Calculated properties

At the BEEF-vdW level, the neutral v_{Sc} defect (site 2 of 3) in monoclinic Sc₅ZrSb₆ (C2/m) (48-atom host supercell) shows a DOS near EF (about ±0.4 eV) of 0.280 states/eV per atom.